[r²SCAN] rhombohedral TiTaRe2 (R-3m, rhombohedral), (12-38)-oriented surface: vacuum work function = 4.10 eV